Simulation summary

crystal & space group & functional & remark & energy relative to the Pmn21 order [meV/atom] \\
\hline
Sn2SSe & P2_1/m & PET-MAD-S 1.6 (machine-learned potential) & doubtful: it relaxed to a cell whose proportions differ from the given one's by over 8% & -0.223 \\